Computed values

DFT (r2SCAN) gives ZrTiGe2O8 (Immm) an energy of mixing ΔE$_{mix}$ (reference states: TiGeO$_4$ and ZrGeO$_4$, both in space group Cmmm) of 7.311 meV atom⁻¹.